Computed values

Compound, Case, Functional, Remark, Electronic energy of the fourth transition state relative to the separated reactants (Si-O breaks) [kJ/mol], Electronic energy of the product complex relative to the separated reactants [kJ/mol]
Si–O bond cleavage in SiF3-OSiH3 (a cluster model of SiO2) by F⁻ in aqueous solution, "1 further explicit water, etchant at 1 mol/L, associative path", ωB97M-V/SMD//B3LYP-D4, "this method missed its lab check; with so few waters the separated reactants lie too high, so the etchant seems too reactive", -90.6, -119.4